Calculated properties

When a Si–vacancy defect pair (Si_Ga–V_Ga) in cubic gallium(III) arsenide (lowest-energy configuration for each charge state) is calculated with HSE06 (remark: the spin is unsure), the defect level E(0/-1) − E_v, hydrostatic strain with ΔV/V₀ = -1.5% is 0.285 eV, the defect level E(0/-1) − E_v, hydrostatic strain with ΔV/V₀ = +1.5% is 0.310 eV, the defect level (0/-1) above E_v with +2% biaxial strain in the (001) plane, in the energetically preferred orientation is 0.216 eV, the Fermi level above E_V at which the stable charge state changes between 0 and -1, for the lowest-energy defect orientation at -1% strain under uniaxial stress along [110] is 0.225 eV and the Fermi level above E_V at which the stable charge state changes between 0 and -1, for the lowest-energy defect orientation at +1% strain under uniaxial stress along [110] is 0.283 eV. When Ge on Al's site next to Hf on Al's site in wurtzite AlN (P63mc) (in its lowest form at each charge) is calculated with HSE06 (remark: not checked against measurements), the defect level E(0/-1) − E_v, hydrostatic strain with ΔV/V₀ = -1.5% is 4.738 eV, the defect level E(0/-1) − E_v, hydrostatic strain with ΔV/V₀ = +1.5% is 4.698 eV, the CTL (0/-1) referenced to the valence band edge, -2% in-plane biaxial strain on (001) is 4.974 eV, the CTL (0/-1) referenced to the valence band edge, +2% in-plane biaxial strain on (001) is 4.444 eV, the Fermi level above E_V at which the stable charge state changes between 0 and -1, for the lowest-energy defect orientation at -1% strain under uniaxial stress along [100] is 4.775 eV and the Fermi level above E_V at which the stable charge state changes between 0 and -1, for the lowest-energy defect orientation at +1% strain under uniaxial stress along [100] is 4.680 eV. When the vanadium interstitial in α-germanium (lowest-energy configuration for each charge state) is calculated with HSE06 (remark: a doubtful electronic state), the defect level E(+2/+1) − E_v, hydrostatic strain with ΔV/V₀ = -1.5% is 0.322 eV, the defect level E(+2/+1) − E_v, hydrostatic strain with ΔV/V₀ = +1.5% is 0.346 eV, the defect level (+2/+1) above E_v with -2% biaxial strain in the (001) plane, in the energetically preferred orientation is 0.173 eV, the defect level (+2/+1) above E_v with +2% biaxial strain in the (001) plane, in the energetically preferred orientation is 0.148 eV, the Fermi level above E_V at which the stable charge state changes between +2 and +1, for the lowest-energy defect orientation at -1% strain under uniaxial stress along [110] is 0.255 eV and the Fermi level above E_V at which the stable charge state changes between +2 and +1, for the lowest-energy defect orientation at +1% strain under uniaxial stress along [110] is 0.289 eV. When substitutional Au next to the vanadium interstitial in diamond cubic silicon (lowest-energy configuration for each charge state) is calculated with HSE06 (remark: the spin is unsure), the defect level E(+1/0) − E_v, hydrostatic strain with ΔV/V₀ = -1.5% is 0.290 eV, the defect level E(+1/0) − E_v, hydrostatic strain with ΔV/V₀ = +1.5% is 0.305 eV, the defect level (+1/0) above E_v with -2% biaxial strain in the (001) plane, in the energetically preferred orientation is 0.331 eV, the defect level (+1/0) above E_v with +2% biaxial strain in the (001) plane, in the energetically preferred orientation is 0.181 eV, the Fermi level above E_V at which the stable charge state changes between +1 and 0, for the lowest-energy defect orientation at -1% strain under uniaxial stress along [110] is 0.245 eV and the Fermi level above E_V at which the stable charge state changes between +1 and 0, for the lowest-energy defect orientation at +1% strain under uniaxial stress along [110] is 0.251 eV. We ran HSE06 on a N–N defect pair (N_O–N_O) in cubic yttrium(III) oxide (lowest-energy configuration for each charge state) (remark: the supercell may bias an open shell's anisotropy; not checked against measurements) and found that its defect level E(+3/+2) − E_v, hydrostatic strain with ΔV/V₀ = -1.5% is 1.535 eV, its defect level E(+3/+2) − E_v, hydrostatic strain with ΔV/V₀ = +1.5% is 1.696 eV, its defect level (+3/+2) above E_v with -2% biaxial strain in the (001) plane, in the energetically preferred orientation is 1.440 eV, its defect level (+3/+2) above E_v with +2% biaxial strain in the (001) plane, in the energetically preferred orientation is 1.662 eV, its Fermi level above E_V at which the stable charge state changes between +3 and +2, for the lowest-energy defect orientation at -1% strain under uniaxial stress along [110] is 1.575 eV and its Fermi level above E_V at which the stable charge state changes between +3 and +2, for the lowest-energy defect orientation at +1% strain under uniaxial stress along [110] is 1.631 eV. We ran HSE06 on a F–F defect pair (F_O–F_O) in sinoite (disilicon dinitride oxide) (lowest-energy configuration for each charge state) (remark: the pair may not be bound; its two charges lie on unlike sites or axes; not checked against measurements) and found that its defect level E(0/-2) − E_v, hydrostatic strain with ΔV/V₀ = -1.5% is 4.446 eV, its defect level E(0/-2) − E_v, hydrostatic strain with ΔV/V₀ = +1.5% is 4.495 eV, its CTL (0/-2) referenced to the valence band edge, -2% in-plane biaxial strain on (001) is 4.415 eV, its CTL (0/-2) referenced to the valence band edge, +2% in-plane biaxial strain on (001) is 4.584 eV, its (0/-2) charge transition level above the VBM at -1% strain under uniaxial stress along [100] is 4.455 eV and its (0/-2) charge transition level above the VBM at +1% strain under uniaxial stress along [100] is 4.474 eV. We ran HSE06 on a Li–Na defect pair (Li_Mg–Na_Mg) in magnesia (MgO) (Fm-3m) (lowest-energy configuration for each charge state) (remark: the pair may not be bound; the supercell may bias an open shell's anisotropy; not checked against measurements) and found that its defect level E(-1/-2) − E_v, hydrostatic strain with ΔV/V₀ = -1.5% is 1.044 eV, its defect level E(-1/-2) − E_v, hydrostatic strain with ΔV/V₀ = +1.5% is 1.003 eV, its defect level (-1/-2) above E_v with -2% biaxial strain in the (001) plane, in the energetically preferred orientation is 1.007 eV, its defect level (-1/-2) above E_v with +2% biaxial strain in the (001) plane, in the energetically preferred orientation is 0.963 eV, its Fermi level above E_V at which the stable charge state changes between -1 and -2, for the lowest-energy defect orientation at -1% strain under uniaxial stress along [110] is 1.026 eV and its Fermi level above E_V at which the stable charge state changes between -1 and -2, for the lowest-energy defect orientation at +1% strain under uniaxial stress along [110] is 0.984 eV. When a Sn–H defect pair (Sn_Si–H_i) in alpha-quartz silicon dioxide (P3221) (lowest-energy configuration for each charge state) is calculated with HSE06 (remark: the supercell may bias an open shell's anisotropy; not checked against measurements), the defect level E(+1/0) − E_v, hydrostatic strain with ΔV/V₀ = -1.5% is 4.205 eV, the defect level E(+1/0) − E_v, hydrostatic strain with ΔV/V₀ = +1.5% is 4.061 eV, the CTL (+1/0) referenced to the valence band edge, -2% in-plane biaxial strain on (001) is 4.318 eV, the CTL (+1/0) referenced to the valence band edge, +2% in-plane biaxial strain on (001) is 3.919 eV, the Fermi level above E_V at which the stable charge state changes between +1 and 0, for the lowest-energy defect orientation at -1% strain under uniaxial stress along [100] is 4.185 eV and the Fermi level above E_V at which the stable charge state changes between +1 and 0, for the lowest-energy defect orientation at +1% strain under uniaxial stress along [100] is 4.089 eV. We ran HSE06 on Si on Hf's site next to Ta on Hf's site in monoclinic HfO2 (P21/c) (in its lowest form at each charge) (remark: the supercell may bias an open shell's anisotropy; not checked against measurements) and found that its defect level E(0/-1) − E_v, hydrostatic strain with ΔV/V₀ = -1.5% is 4.866 eV, its defect level E(0/-1) − E_v, hydrostatic strain with ΔV/V₀ = +1.5% is 4.663 eV, its CTL (0/-1) referenced to the valence band edge, -2% in-plane biaxial strain on (001) is 4.881 eV, its (0/-1) charge transition level above the VBM at -1% strain under uniaxial stress along [100] is 4.840 eV and its (0/-1) charge transition level above the VBM at +1% strain under uniaxial stress along [100] is 4.666 eV. We ran HSE06 on Sc on Al's site in α-Al2O3 (R-3c) (in its lowest form at each charge) (remark: the supercell may bias an open shell's anisotropy; not checked against measurements) and found that its defect level E(0/-1) − E_v, hydrostatic strain with ΔV/V₀ = -1.5% is 7.734 eV, its defect level E(0/-1) − E_v, hydrostatic strain with ΔV/V₀ = +1.5% is 7.596 eV, its CTL (0/-1) referenced to the valence band edge, -2% in-plane biaxial strain on (001) is 7.771 eV, its CTL (0/-1) referenced to the valence band edge, +2% in-plane biaxial strain on (001) is 7.258 eV, its Fermi level above E_V at which the stable charge state changes between 0 and -1, for the lowest-energy defect orientation at -1% strain under uniaxial stress along [100] is 7.675 eV and its Fermi level above E_V at which the stable charge state changes between 0 and -1, for the lowest-energy defect orientation at +1% strain under uniaxial stress along [100] is 7.593 eV. When a vacancy–H defect pair (V_Al–H_i) in zincblende aluminum arsenide (lowest-energy configuration for each charge state) is calculated with HSE06 (remark: not checked against measurements), the defect level E(-1/-2) − E_v, hydrostatic strain with ΔV/V₀ = -1.5% is 1.017 eV, the defect level E(-1/-2) − E_v, hydrostatic strain with ΔV/V₀ = +1.5% is 1.044 eV, the defect level (-1/-2) above E_v with +2% biaxial strain in the (001) plane, in the energetically preferred orientation is 0.963 eV, the Fermi level above E_V at which the stable charge state changes between -1 and -2, for the lowest-energy defect orientation at -1% strain under uniaxial stress along [110] is 0.980 eV and the Fermi level above E_V at which the stable charge state changes between -1 and -2, for the lowest-energy defect orientation at +1% strain under uniaxial stress along [110] is 1.021 eV. We ran HSE06 on a F–Y defect pair (F_O–Y_Zr) in monoclinic zirconium oxide (P21/c) (lowest-energy configuration for each charge state) (remark: the supercell may bias an open shell's anisotropy; unreliable, as a carrier is only weakly bound; not checked against measurements) and found that its defect level E(0/-1) − E_v, hydrostatic strain with ΔV/V₀ = -1.5% is 5.258 eV, its defect level E(0/-1) − E_v, hydrostatic strain with ΔV/V₀ = +1.5% is 5.186 eV, its CTL (0/-1) referenced to the valence band edge, -2% in-plane biaxial strain on (001) is 5.361 eV, its CTL (0/-1) referenced to the valence band edge, +2% in-plane biaxial strain on (001) is 5.117 eV, its (0/-1) charge transition level above the VBM at -1% strain under uniaxial stress along [100] is 5.264 eV and its (0/-1) charge transition level above the VBM at +1% strain under uniaxial stress along [100] is 5.163 eV. When a Sb-on-Ga antisite defect (Sb_Ga) in zincblende gallium antimonide (F-43m) (lowest-energy configuration for each charge state) is calculated with HSE06 (remark: not checked against measurements), the defect level E(+1/0) − E_v, hydrostatic strain with ΔV/V₀ = -1.5% is 0.648 eV, the CTL (+1/0) referenced to the valence band edge, -2% in-plane biaxial strain on (001) is 0.561 eV, the (+1/0) charge transition level above the VBM at -1% strain under uniaxial stress along [110] is 0.574 eV and the (+1/0) charge transition level above the VBM at +1% strain under uniaxial stress along [110] is 0.588 eV. When B on C's site next to S on C's site in C (Fd-3m) (in its lowest form at each charge) is calculated with HSE06, the defect level E(+1/0) − E_v, hydrostatic strain with ΔV/V₀ = -1.5% is 3.834 eV, the defect level E(+1/0) − E_v, hydrostatic strain with ΔV/V₀ = +1.5% is 3.778 eV, the defect level (+1/0) above E_v with -2% biaxial strain in the (001) plane, in the energetically preferred orientation is 3.583 eV, the defect level (+1/0) above E_v with +2% biaxial strain in the (001) plane, in the energetically preferred orientation is 3.200 eV, the Fermi level above E_V at which the stable charge state changes between +1 and 0, for the lowest-energy defect orientation at -1% strain under uniaxial stress along [110] is 3.732 eV and the Fermi level above E_V at which the stable charge state changes between +1 and 0, for the lowest-energy defect orientation at +1% strain under uniaxial stress along [110] is 3.553 eV. When an As–Sb defect pair (As_Ge–Sb_Ge) in tetragonal germanium oxide (lowest-energy configuration for each charge state) is calculated with HSE06 (remark: the pair may not be bound; its two charges lie on unlike sites or axes; not checked against measurements), the defect level E(+2/0) − E_v, hydrostatic strain with ΔV/V₀ = -1.5% is 3.392 eV, the defect level E(+2/0) − E_v, hydrostatic strain with ΔV/V₀ = +1.5% is 3.151 eV, the CTL (+2/0) referenced to the valence band edge, -2% in-plane biaxial strain on (001) is 3.462 eV, the CTL (+2/0) referenced to the valence band edge, +2% in-plane biaxial strain on (001) is 3.157 eV, the (+2/0) charge transition level above the VBM at -1% strain under uniaxial stress along [100] is 3.295 eV and the (+2/0) charge transition level above the VBM at +1% strain under uniaxial stress along [100] is 3.252 eV. When a Pb atom occupying a Zn lattice site (Pb_Zn) in zincblende zinc(II) selenide (lowest-energy configuration for each charge state) is calculated with HSE06 (remark: not checked against measurements), the defect level E(+2/+1) − E_v, hydrostatic strain with ΔV/V₀ = -1.5% is 0.422 eV, the defect level E(+2/+1) − E_v, hydrostatic strain with ΔV/V₀ = +1.5% is 0.426 eV, the CTL (+2/+1) referenced to the valence band edge, -2% in-plane biaxial strain on (001) is 0.361 eV, the CTL (+2/+1) referenced to the valence band edge, +2% in-plane biaxial strain on (001) is 0.327 eV, the (+2/+1) charge transition level above the VBM at -1% strain under uniaxial stress along [110] is 0.377 eV and the (+2/+1) charge transition level above the VBM at +1% strain under uniaxial stress along [110] is 0.397 eV. When a Ni atom occupying an In lattice site (Ni_In) in zincblende indium(III) phosphide (F-43m) (lowest-energy configuration for each charge state) is calculated with HSE06, the defect level E(0/-1) − E_v, hydrostatic strain with ΔV/V₀ = -1.5% is 0.224 eV, the defect level E(0/-1) − E_v, hydrostatic strain with ΔV/V₀ = +1.5% is 0.186 eV, the defect level (0/-1) above E_v with -2% biaxial strain in the (001) plane, in the energetically preferred orientation is 0.137 eV, the defect level (0/-1) above E_v with +2% biaxial strain in the (001) plane, in the energetically preferred orientation is 0.024 eV, the Fermi level above E_V at which the stable charge state changes between 0 and -1, for the lowest-energy defect orientation at -1% strain under uniaxial stress along [110] is 0.149 eV and the Fermi level above E_V at which the stable charge state changes between 0 and -1, for the lowest-energy defect orientation at +1% strain under uniaxial stress along [110] is 0.143 eV. When a Fe–vacancy defect pair (Fe_Ga–V_Ga) in wurtzite gallium(III) nitride (lowest-energy configuration for each charge state) is calculated with HSE06 (remark: the spin is unsure; not checked against measurements), the defect level E(0/-1) − E_v, hydrostatic strain with ΔV/V₀ = -1.5% is 1.442 eV, the defect level E(0/-1) − E_v, hydrostatic strain with ΔV/V₀ = +1.5% is 1.440 eV, the CTL (0/-1) referenced to the valence band edge, +2% in-plane biaxial strain on (001) is 1.382 eV, the Fermi level above E_V at which the stable charge state changes between 0 and -1, for the lowest-energy defect orientation at -1% strain under uniaxial stress along [100] is 1.385 eV and the Fermi level above E_V at which the stable charge state changes between 0 and -1, for the lowest-energy defect orientation at +1% strain under uniaxial stress along [100] is 1.416 eV. When a Pt atom occupying a Ga lattice site (Pt_Ga) in CuAu-I ordered In0.5Ga0.5As (P-4m2) (ordered alloy, lowest-energy configuration for each charge state) is calculated with HSE06 (remark: not checked against measurements), the defect level E(0/-1) − E_v, hydrostatic strain with ΔV/V₀ = -1.5% is 0.462 eV, the defect level E(0/-1) − E_v, hydrostatic strain with ΔV/V₀ = +1.5% is 0.465 eV, the CTL (0/-1) referenced to the valence band edge, -2% in-plane biaxial strain on (001) is 0.466 eV, the CTL (0/-1) referenced to the valence band edge, +2% in-plane biaxial strain on (001) is 0.427 eV, the (0/-1) charge transition level above the VBM at -1% strain under uniaxial stress along [100] of the tetragonal cell, most favorable defect orientation is 0.461 eV and the (0/-1) charge transition level above the VBM at +1% strain under uniaxial stress along [100] of the tetragonal cell, most favorable defect orientation is 0.460 eV. We ran HSE06 on an As–S defect pair (As_Si–S_C) in 4H-silicon carbide (lowest-energy configuration for each charge state) (remark: the pair may not be bound; not checked against measurements) and found that its defect level E(+2/+1) − E_v, hydrostatic strain with ΔV/V₀ = -1.5% is 1.450 eV, its defect level E(+2/+1) − E_v, hydrostatic strain with ΔV/V₀ = +1.5% is 1.395 eV, its CTL (+2/+1) referenced to the valence band edge, -2% in-plane biaxial strain on (001) is 1.342 eV, its CTL (+2/+1) referenced to the valence band edge, +2% in-plane biaxial strain on (001) is 1.312 eV, its Fermi level above E_V at which the stable charge state changes between +2 and +1, for the lowest-energy defect orientation at -1% strain under uniaxial stress along [100] is 1.356 eV and its Fermi level above E_V at which the stable charge state changes between +2 and +1, for the lowest-energy defect orientation at +1% strain under uniaxial stress along [100] is 1.383 eV. We ran HSE06 on a B–La defect pair (B_Si–La_Hf) in hafnon (hafnium orthosilicate) (lowest-energy configuration for each charge state) (remark: the supercell may bias an open shell's anisotropy; not checked against measurements) and found that its defect level E(0/-1) − E_v, hydrostatic strain with ΔV/V₀ = -1.5% is 1.584 eV, its defect level E(0/-1) − E_v, hydrostatic strain with ΔV/V₀ = +1.5% is 1.650 eV, its CTL (0/-1) referenced to the valence band edge, -2% in-plane biaxial strain on (001) is 1.692 eV, its CTL (0/-1) referenced to the valence band edge, +2% in-plane biaxial strain on (001) is 1.626 eV, its Fermi level above E_V at which the stable charge state changes between 0 and -1, for the lowest-energy defect orientation at -1% strain under uniaxial stress along [100] is 1.628 eV and its Fermi level above E_V at which the stable charge state changes between 0 and -1, for the lowest-energy defect orientation at +1% strain under uniaxial stress along [100] is 1.604 eV. We ran HSE06 on a C–C defect pair (C_O–C_O) in ordered Hf0.5Zr0.5O2 (Pc) (ordered alloy, lowest-energy configuration for each charge state) (remark: its two charges lie on unlike sites or axes; not checked against measurements) and found that its defect level E(+2/0) − E_v, hydrostatic strain with ΔV/V₀ = -1.5% is 3.387 eV, its defect level E(+2/0) − E_v, hydrostatic strain with ΔV/V₀ = +1.5% is 3.390 eV, its CTL (+2/0) referenced to the valence band edge, -2% in-plane biaxial strain on (001) is 3.637 eV, its CTL (+2/0) referenced to the valence band edge, +2% in-plane biaxial strain on (001) is 3.137 eV, its (+2/0) charge transition level above the VBM at -1% strain under uniaxial stress along [100] is 3.450 eV and its (+2/0) charge transition level above the VBM at +1% strain under uniaxial stress along [100] is 3.320 eV. We ran HSE06 on a F–Fe defect pair (F_O–Fe_Ga) in beta-gallia (lowest-energy configuration for each charge state) (remark: the supercell may bias an open shell's anisotropy; not checked against measurements) and found that its defect level E(+1/0) − E_v, hydrostatic strain with ΔV/V₀ = -1.5% is 3.053 eV, its defect level E(+1/0) − E_v, hydrostatic strain with ΔV/V₀ = +1.5% is 2.972 eV, its CTL (+1/0) referenced to the valence band edge, -2% in-plane biaxial strain on (001) is 3.117 eV, its CTL (+1/0) referenced to the valence band edge, +2% in-plane biaxial strain on (001) is 2.803 eV, its (+1/0) charge transition level above the VBM at -1% strain under uniaxial stress along [100] is 3.027 eV and its (+1/0) charge transition level above the VBM at +1% strain under uniaxial stress along [100] is 2.996 eV. We ran HSE06 on a Cl–Cl defect pair (Cl_O–Cl_O) in dicopper oxide (Cu2O) (Pn-3m) (lowest-energy configuration for each charge state) (remark: the supercell may bias an open shell's anisotropy; not checked against measurements) and found that its defect level E(0/-1) − E_v, hydrostatic strain with ΔV/V₀ = -1.5% is 1.278 eV, its defect level E(0/-1) − E_v, hydrostatic strain with ΔV/V₀ = +1.5% is 1.290 eV, its defect level (0/-1) above E_v with -2% biaxial strain in the (001) plane, in the energetically preferred orientation is 1.208 eV, its defect level (0/-1) above E_v with +2% biaxial strain in the (001) plane, in the energetically preferred orientation is 1.186 eV, its Fermi level above E_V at which the stable charge state changes between 0 and -1, for the lowest-energy defect orientation at -1% strain under uniaxial stress along [110] is 1.255 eV and its Fermi level above E_V at which the stable charge state changes between 0 and -1, for the lowest-energy defect orientation at +1% strain under uniaxial stress along [110] is 1.267 eV.